Relaxed structures from a DFT study of interstitial F at the Sb core of the 30° Shockley partial in GaSb (F-43m)

They can include metastable forms and reference structures, such as a clean host or a free molecule. Learned potentials proposed many of the starting structures, and made any amorphous part.

The defect in the dipole's cell (FGa288Sb288, charge +1), relaxed in r2SCAN:
577
Lattice="23.1983 -21.2788 1.0439 21.9976 21.2788 -0.9209 0 0 17.3492" pbc="T T T"
Sb 13.522 10.187 -0.387
Ga 31.078 11.063 -0.314
Sb 18.618 6.638 -0.195
Sb 26.137 6.621 -0.163
Ga 21.128 7.51 -0.16
Ga 28.631 7.501 -0.222
Sb 21.09 10.163 -0.176
Sb 28.596 10.153 -0.228
Ga 23.596 11.036 -0.172
Ga 16.051 11.057 -0.247
Sb 16.071 13.72 -0.219
Ga 26.082 14.563 -0.169
Sb 23.72 3.082 -0.076
Ga 18.707 3.986 -0.126
Ga 26.212 3.969 -0.104
Sb 23.584 13.69 -0.136
Ga 18.594 14.595 -0.145
Sb 26.092 17.215 -0.094
Sb 18.653 17.252 -0.057
Ga 21.174 18.148 -0.031
Ga 16.456 0.448 0.069
Ga 23.835 0.43 0.054
Sb 14.003 -0.479 0.163
Ga 14.034 -3.143 0.31
Ga 29.066 -3.097 0.266
Sb 31.693 -7.5 0.434
Sb 34.226 -3.876 0.434
Ga 11.604 -6.814 0.507
Ga 34.211 -6.561 0.535
Sb 11.618 -4.195 0.521
Sb 9.078 -7.584 0.638
Ga 6.581 -3.201 0.74
Ga 36.772 -3.035 0.928
Sb 6.585 -0.533 0.854
Ga 4.177 0.456 1.027
Sb 44.586 -0.463 1.175
Ga 42.112 0.445 1.243
Ga 7.044 4.087 1.178
Sb 4.524 3.104 1.306
Sb 36.931 -0.391 1.404
Sb 7.175 6.71 1.45
Ga 37.315 4.057 1.621
Sb 37.353 6.696 1.657
Ga 9.734 7.51 1.674
Sb 12.439 3.061 1.8
Sb 34.832 3.22 1.826
Ga 32.364 7.562 1.797
Sb 32.344 10.201 1.825
Ga 12.265 11.104 1.754
Ga 14.945 3.993 1.94
Sb 14.834 6.649 1.865
Sb 29.892 6.633 1.937
Sb 17.322 10.183 1.936
Ga 27.346 11.032 1.949
Sb 10.33 -0.622 2.01
Ga 29.953 3.978 2.006
Sb 22.385 6.624 2.017
Ga 17.354 7.527 1.961
Ga 24.886 7.502 2.007
Sb 24.848 10.155 1.993
Ga 19.838 11.055 1.991
Sb 19.841 13.712 2.028
Sb 27.331 13.683 1.981
Ga 22.351 14.591 2.046
Sb 32.519 -0.437 2.133
Sb 19.963 3.092 2.071
Sb 27.47 3.086 2.068
Ga 22.463 3.972 2.081
Sb 22.393 17.248 2.132
Ga 24.899 18.136 2.108
Sb 25.135 -0.456 2.213
Ga 20.105 0.443 2.245
Ga 27.627 0.433 2.17
Ga 22.751 -17.262 2.342
Sb 17.616 -0.448 2.292
Ga 12.729 0.456 2.282
Sb 20.253 -18.168 2.378
Sb 22.825 -14.609 2.425
Ga 25.333 -13.72 2.432
Ga 22.829 -6.641 2.439
Sb 22.771 -3.987 2.372
Ga 17.757 -3.102 2.399
Ga 25.274 -3.107 2.375
Ga 17.846 -13.706 2.493
Sb 17.851 -11.057 2.52
Sb 25.364 -11.064 2.469
Ga 20.348 -10.175 2.471
Ga 27.877 -10.18 2.511
Sb 20.328 -7.522 2.456
Sb 27.875 -7.523 2.491
Ga 15.314 -6.661 2.537
Sb 15.275 -4.005 2.484
Sb 30.353 -3.98 2.478
Ga 32.862 -3.054 2.531
Ga 30.391 -6.638 2.575
Ga 10.315 -3.23 2.619
Sb 32.947 -11.091 2.689
Ga 12.849 -10.218 2.66
Sb 12.834 -7.575 2.693
Sb 35.478 -7.497 2.74
Ga 34.808 0.707 2.66
Ga 7.826 -6.718 2.823
Sb 7.828 -4.073 2.878
Ga 38.012 -6.651 2.982
Ga 7.955 0.294 2.951
Sb 38.062 -3.991 3.07
Ga 40.61 -3.127 3.165
Sb 3.033 -0.47 3.214
Ga 0.561 0.448 3.28
Sb 40.883 -0.473 3.397
Sb 7.776 2.921 3.431
Ga 38.418 0.394 3.501
Sb 38.535 3.086 3.732
Ga 36.111 7.562 3.845
Sb 11.026 6.626 3.905
F 9.812 3.055 4.007
Ga 11.51 4.017 4.041
Ga 33.628 4.171 3.986
Sb 33.592 6.778 3.979
Ga 13.56 7.536 4.012
Sb 13.536 10.203 3.955
Ga 31.097 11.051 4.018
Sb 18.616 6.633 4.146
Ga 28.641 7.515 4.111
Sb 28.602 10.165 4.108
Ga 16.059 11.075 4.094
Sb 16.064 13.737 4.124
Sb 16.186 3.097 4.175
Sb 31.212 3.089 4.158
Ga 18.699 3.978 4.222
Ga 26.215 3.968 4.232
Sb 26.149 6.623 4.172
Ga 21.127 7.51 4.179
Sb 21.093 10.165 4.161
Ga 23.6 11.042 4.166
Sb 23.599 13.698 4.201
Ga 18.588 14.601 4.201
Ga 26.101 14.575 4.169
Sb 26.134 17.232 4.25
Ga 31.278 0.408 4.313
Sb 23.726 3.086 4.26
Sb 18.635 17.257 4.295
Ga 21.153 18.15 4.316
Sb 21.4 -0.45 4.4
Sb 28.809 -0.457 4.394
Ga 16.309 0.45 4.433
Ga 23.886 0.435 4.375
Sb 23.974 -18.166 4.504
Ga 26.482 -17.251 4.528
Ga 21.512 -3.103 4.531
Sb 13.804 -0.476 4.543
Ga 19.015 -17.27 4.568
Sb 19.079 -14.613 4.642
Sb 26.58 -14.599 4.608
Ga 21.576 -13.721 4.604
Sb 21.595 -11.065 4.637
Ga 24.1 -10.182 4.635
Sb 24.087 -7.527 4.618
Ga 19.076 -6.644 4.627
Ga 26.596 -6.648 4.645
Sb 19.021 -3.991 4.564
Sb 26.543 -3.995 4.568
Ga 14.007 -3.129 4.645
Ga 29.05 -3.101 4.609
Ga 29.097 -13.712 4.665
Sb 29.151 -11.051 4.695
Ga 16.604 -10.18 4.7
Sb 16.583 -7.531 4.69
Sb 14.119 -11.083 4.794
Ga 31.68 -10.176 4.827
Sb 31.697 -7.5 4.77
Ga 11.545 -6.648 4.844
Sb 34.245 -3.88 4.769
Ga 34.219 -6.565 4.87
Sb 11.515 -3.973 4.854
Sb 9.073 -7.579 4.974
Ga 6.645 -3.201 5.112
Ga 36.814 -3.08 5.245
Sb 6.872 -0.542 5.237
Ga 34.897 0.7 5.173
Ga 4.388 0.429 5.341
Sb 44.499 -0.46 5.551
Ga 42.022 0.448 5.632
Sb 37.18 -0.462 5.688
Sb 4.496 3.098 5.656
Ga 7.001 4.027 5.77
Sb 7.181 6.674 5.789
Ga 37.342 4.063 5.916
Sb 37.362 6.699 5.991
Ga 9.729 7.505 6.042
Sb 34.875 3.198 6.074
Ga 12.259 11.103 6.095
Sb 14.836 6.643 6.217
Ga 32.357 7.574 6.181
Sb 32.342 10.21 6.184
Sb 12.501 3.039 6.321
Ga 29.944 3.982 6.305
Sb 29.885 6.637 6.276
Ga 17.355 7.526 6.301
Ga 24.889 7.501 6.34
Sb 17.324 10.182 6.273
Sb 24.848 10.154 6.331
Ga 27.346 11.028 6.29
Ga 19.841 11.053 6.328
Sb 27.329 13.678 6.327
Sb 32.748 -0.379 6.414
Sb 19.969 3.093 6.412
Sb 27.463 3.086 6.409
Ga 14.987 3.987 6.357
Ga 22.467 3.972 6.419
Sb 22.389 6.625 6.354
Sb 19.847 13.709 6.362
Ga 22.357 14.592 6.379
Ga 24.906 18.145 6.438
Ga 20.135 0.444 6.543
Sb 22.402 17.248 6.461
Sb 17.654 -0.455 6.564
Sb 25.099 -0.459 6.58
Ga 27.577 0.433 6.553
Sb 20.236 -18.165 6.724
Ga 22.74 -17.262 6.691
Sb 22.768 -3.989 6.715
Ga 17.759 -3.108 6.721
Ga 25.268 -3.109 6.716
Sb 22.818 -14.607 6.767
Ga 17.852 -13.702 6.825
Ga 25.325 -13.712 6.781
Sb 25.364 -11.056 6.808
Ga 20.349 -10.173 6.812
Sb 20.325 -7.521 6.8
Sb 27.885 -7.514 6.827
Ga 22.826 -6.642 6.782
Sb 15.277 -4.01 6.802
Sb 30.376 -3.958 6.809
Ga 12.611 0.399 6.776
Sb 17.853 -11.054 6.86
Ga 27.88 -10.173 6.855
Ga 15.32 -6.664 6.861
Ga 30.404 -6.622 6.908
Ga 32.89 -3.015 6.852
Sb 32.942 -11.095 7.023
Ga 12.849 -10.221 6.96
Sb 12.837 -7.579 6.955
Sb 35.471 -7.498 7.083
Ga 10.313 -3.257 7.138
Ga 7.826 -6.739 7.173
Ga 38.003 -6.648 7.335
Sb 7.827 -4.101 7.263
Sb 38.041 -3.985 7.439
Ga 40.584 -3.115 7.518
Sb 3.085 -0.462 7.484
Ga 7.945 0.458 7.484
Ga 0.612 0.453 7.564
Sb 10.309 -0.661 7.744
Sb 40.759 -0.451 7.795
Sb 8.405 3.074 7.838
Ga 38.273 0.485 7.941
Sb 38.505 3.144 8.085
Sb 10.998 6.596 8.245
Ga 36.109 7.567 8.18
Ga 10.994 3.918 8.287
Ga 33.644 4.007 8.296
Sb 33.628 6.663 8.303
Sb 13.523 10.187 8.29
Ga 13.53 7.513 8.35
Sb 28.597 10.151 8.448
Ga 16.051 11.059 8.429
Ga 31.08 11.058 8.362
Sb 16.242 3.09 8.548
Sb 31.179 3.118 8.484
Sb 18.627 6.644 8.486
Sb 26.137 6.621 8.513
Ga 21.135 7.517 8.517
Ga 28.631 7.5 8.453
Sb 21.097 10.17 8.501
Ga 23.603 11.046 8.505
Sb 16.071 13.721 8.457
Sb 23.595 13.702 8.541
Ga 18.594 14.596 8.531
Ga 26.095 14.582 8.508
Ga 31.406 0.476 8.556
Sb 23.72 3.083 8.602
Ga 18.73 3.993 8.576
Ga 26.212 3.969 8.572
Sb 26.118 17.238 8.587
Sb 18.652 17.253 8.619
Ga 21.172 18.15 8.648
Sb 28.914 -0.448 8.691
Ga 16.485 0.445 8.745
Ga 23.835 0.431 8.73
Sb 23.973 -18.164 8.848
Sb 14.042 -0.49 8.844
Sb 21.346 -0.452 8.752
Ga 19.01 -17.265 8.915
Ga 26.475 -17.255 8.89
Sb 26.59 -14.602 8.941
Ga 21.573 -13.72 8.947
Sb 19.004 -3.988 8.904
Sb 26.554 -3.986 8.902
Ga 21.498 -3.104 8.87
Ga 29.065 -3.097 8.94
Sb 19.074 -14.608 8.984
Ga 29.115 -13.722 9.009
Sb 21.599 -11.064 8.976
Sb 29.153 -11.059 9.033
Ga 16.592 -10.183 9.038
Ga 24.103 -10.178 8.975
Sb 16.566 -7.531 9.031
Sb 24.094 -7.523 8.955
Ga 19.06 -6.642 8.967
Ga 26.604 -6.641 8.98
Ga 14.046 -3.153 8.987
Sb 14.095 -11.062 9.131
Sb 31.691 -7.5 9.108
Sb 34.225 -3.877 9.109
Ga 31.679 -10.176 9.164
Ga 11.612 -6.828 9.175
Ga 34.21 -6.561 9.211
Sb 11.631 -4.213 9.183
Sb 9.084 -7.59 9.316
Ga 6.606 -3.14 9.439
Ga 36.77 -3.035 9.603
Sb 6.649 -0.459 9.595
Ga 4.212 0.475 9.711
Sb 44.583 -0.462 9.856
Ga 42.11 0.446 9.92
Sb 4.567 3.116 9.976
Ga 7.125 3.991 10.008
Sb 36.929 -0.39 10.079
Sb 7.182 6.652 10.137
Ga 37.314 4.059 10.296
Sb 37.352 6.698 10.333
Ga 9.715 7.51 10.37
Ga 12.259 11.102 10.43
Sb 12.369 3.045 10.518
Sb 34.831 3.22 10.5
Sb 14.824 6.639 10.544
Ga 32.366 7.559 10.472
Sb 32.346 10.196 10.499
Ga 14.881 3.982 10.636
Sb 29.893 6.631 10.611
Ga 17.344 7.521 10.636
Sb 17.318 10.179 10.611
Ga 27.347 11.033 10.624
Sb 10.371 -0.674 10.671
Sb 27.472 3.085 10.742
Ga 29.955 3.976 10.68
Sb 22.388 6.625 10.695
Ga 24.888 7.503 10.683
Sb 24.849 10.156 10.669
Ga 19.835 11.054 10.666
Sb 19.841 13.711 10.703
Sb 27.334 13.684 10.657
Ga 22.352 14.593 10.72
Sb 32.518 -0.437 10.807
Ga 27.627 0.432 10.845
Sb 19.975 3.091 10.764
Ga 22.471 3.973 10.764
Sb 22.398 17.25 10.807
Ga 24.904 18.146 10.782
Sb 25.134 -0.456 10.889
Ga 12.739 0.435 10.942
Ga 20.11 0.441 10.925
Ga 22.741 -17.261 11.032
Sb 22.771 -3.988 11.047
Ga 25.273 -3.106 11.049
Sb 17.623 -0.452 10.976
Sb 20.246 -18.167 11.06
Sb 22.825 -14.608 11.103
Ga 25.334 -13.719 11.115
Sb 25.364 -11.063 11.146
Ga 20.347 -10.174 11.147
Sb 20.327 -7.522 11.131
Ga 22.828 -6.641 11.115
Ga 17.76 -3.105 11.076
Ga 17.844 -13.705 11.168
Sb 17.85 -11.055 11.195
Ga 27.878 -10.181 11.191
Sb 27.875 -7.524 11.166
Ga 15.316 -6.663 11.214
Ga 30.39 -6.637 11.25
Sb 15.278 -4.01 11.165
Sb 30.352 -3.979 11.152
Ga 32.862 -3.053 11.205
Ga 12.85 -10.22 11.335
Ga 10.337 -3.264 11.287
Ga 34.807 0.708 11.336
Sb 32.943 -11.092 11.36
Sb 12.836 -7.577 11.369
Sb 35.477 -7.499 11.415
Ga 7.827 -6.72 11.497
Sb 7.842 -4.075 11.553
Ga 8.111 0.451 11.65
Ga 38.01 -6.652 11.658
Sb 38.06 -3.992 11.745
Ga 40.607 -3.127 11.841
Sb 3.043 -0.463 11.883
Ga 0.57 0.453 11.954
Sb 40.879 -0.473 12.072
Ga 38.414 0.395 12.176
Sb 8.437 3.07 12.166
Sb 38.531 3.086 12.409
Ga 36.11 7.564 12.522
Ga 11.002 3.889 12.604
Sb 11.001 6.578 12.566
Sb 13.521 10.183 12.627
Ga 33.628 4.171 12.661
Sb 33.592 6.777 12.655
Ga 13.523 7.506 12.682
Ga 31.098 11.046 12.691
Sb 16.16 3.09 12.847
Sb 31.213 3.09 12.833
Sb 18.61 6.631 12.82
Sb 26.15 6.622 12.847
Ga 28.643 7.513 12.786
Sb 21.092 10.164 12.836
Sb 28.603 10.163 12.782
Ga 23.6 11.045 12.841
Ga 16.045 11.063 12.767
Sb 16.059 13.728 12.798
Ga 26.107 14.587 12.842
Sb 23.734 3.084 12.938
Ga 18.678 3.976 12.898
Ga 26.222 3.968 12.908
Ga 21.122 7.508 12.853
Sb 23.604 13.703 12.875
Ga 18.584 14.596 12.874
Sb 26.153 17.248 12.917
Ga 31.278 0.408 12.987
Sb 18.633 17.253 12.968
Ga 21.15 18.148 12.987
Sb 21.4 -0.453 13.08
Sb 28.809 -0.457 13.069
Ga 16.299 0.445 13.109
Ga 23.886 0.433 13.053
Sb 23.993 -18.163 13.179
Ga 19.009 -17.268 13.246
Ga 26.514 -17.26 13.193
Sb 19.021 -3.992 13.242
Sb 26.543 -3.993 13.241
Ga 21.513 -3.104 13.208
Sb 13.795 -0.475 13.225
Sb 19.078 -14.612 13.318
Sb 26.592 -14.605 13.282
Ga 21.576 -13.72 13.28
Ga 29.114 -13.722 13.339
Sb 21.594 -11.064 13.313
Ga 24.1 -10.182 13.311
Sb 24.087 -7.527 13.293
Ga 19.076 -6.644 13.303
Ga 26.595 -6.646 13.317
Ga 14.009 -3.126 13.324
Ga 29.05 -3.101 13.284
Sb 29.155 -11.058 13.369
Ga 16.603 -10.179 13.376
Sb 16.583 -7.531 13.369
Sb 31.697 -7.498 13.443
Sb 34.244 -3.879 13.443
Sb 14.118 -11.081 13.472
Ga 31.679 -10.172 13.498
Ga 11.547 -6.65 13.522
Ga 34.218 -6.563 13.544
Sb 11.521 -3.978 13.536
Sb 9.077 -7.585 13.644
Ga 6.663 -3.153 13.766
Ga 34.896 0.701 13.848
Ga 36.813 -3.08 13.919
Sb 6.909 -0.483 13.862
Ga 4.408 0.447 13.997
Sb 44.496 -0.461 14.217
Ga 42.02 0.449 14.304
Sb 4.592 3.104 14.295
Ga 7.13 3.989 14.317
Sb 37.179 -0.462 14.363
Sb 7.191 6.651 14.461
Ga 37.339 4.063 14.593
Sb 37.362 6.7 14.666
Ga 9.722 7.512 14.685
Sb 34.873 3.198 14.751
Ga 12.259 11.104 14.765
Sb 12.327 3.027 14.872
Sb 14.809 6.622 14.881
Ga 32.358 7.575 14.857
Sb 17.313 10.169 14.944
Sb 32.342 10.211 14.86
Ga 14.858 3.957 14.978
Ga 29.947 3.983 14.981
Sb 22.387 6.623 15.027
Sb 29.886 6.637 14.951
Ga 17.333 7.509 14.972
Ga 24.888 7.499 15.013
Sb 24.846 10.151 15.004
Ga 19.831 11.045 15.001
Ga 27.344 11.025 14.962
Sb 19.843 13.702 15.034
Sb 27.325 13.674 14.998
Sb 32.747 -0.379 15.088
Sb 19.968 3.09 15.077
Sb 27.467 3.085 15.085
Ga 22.466 3.971 15.09
Ga 22.353 14.588 15.05
Sb 22.401 17.247 15.13
Ga 24.905 18.147 15.1
Sb 17.642 -0.455 15.243
Ga 20.126 0.441 15.22
Ga 27.579 0.432 15.228
Sb 25.101 -0.459 15.256
Sb 20.24 -18.165 15.397
Ga 22.746 -17.262 15.355
Sb 22.822 -14.607 15.44
Ga 25.331 -13.717 15.449
Sb 22.769 -3.99 15.391
Ga 17.757 -3.107 15.398
Ga 25.269 -3.109 15.392
Ga 12.565 0.421 15.441
Ga 17.852 -13.702 15.501
Sb 17.853 -11.054 15.536
Sb 25.367 -11.059 15.482
Ga 20.349 -10.173 15.488
Ga 27.88 -10.167 15.52
Sb 20.326 -7.521 15.476
Sb 27.884 -7.51 15.498
Ga 15.319 -6.662 15.538
Ga 22.826 -6.642 15.457
Sb 15.274 -4.008 15.481
Sb 30.376 -3.957 15.484
Ga 32.89 -3.014 15.527
Ga 12.848 -10.216 15.64
Sb 12.835 -7.573 15.639
Ga 30.405 -6.622 15.583
Sb 32.945 -11.091 15.693
Sb 35.472 -7.497 15.756
Ga 7.822 -6.745 15.834
Ga 10.303 -3.258 15.816
Sb 7.82 -4.108 15.913
Ga 38.003 -6.648 16.008
Sb 38.042 -3.985 16.112
Sb 3.08 -0.458 16.131
Ga 40.585 -3.115 16.191
Ga 0.607 0.454 16.227
Ga 7.922 0.463 16.151
Sb 10.278 -0.661 16.423
Sb 40.76 -0.452 16.468
Sb 8.402 3.082 16.499
Ga 38.274 0.485 16.615
Sb 38.506 3.143 16.758
Ga 10.982 3.923 16.945
Sb 10.997 6.598 16.896
Ga 36.109 7.568 16.855
Ga 33.643 4.008 16.973
Sb 33.628 6.665 16.979
Ga 13.529 7.512 17.019
Ga 31.407 0.476 17.231
Sb 16.209 3.087 17.162
Sb 31.18 3.119 17.16
Sb 21.345 -0.452 17.426
Sb 28.915 -0.448 17.366
Sb 23.993 -18.165 17.507
Ga 26.508 -17.262 17.497
Ga 21.499 -3.103 17.545
Ga 19.011 -17.265 17.587
Sb 26.597 -14.606 17.612
Ga 21.574 -13.72 17.618
Ga 29.114 -13.704 17.65
Sb 21.6 -11.064 17.65
Ga 24.104 -10.179 17.647
Sb 24.096 -7.524 17.629
Ga 19.061 -6.641 17.642
Sb 19.004 -3.987 17.579
Sb 26.555 -3.986 17.577
Sb 19.075 -14.609 17.657
Sb 29.152 -11.046 17.698
Ga 16.592 -10.183 17.713
Sb 16.566 -7.531 17.706
Ga 26.605 -6.641 17.653
Sb 14.095 -11.062 17.807
Ga 31.682 -10.177 17.834
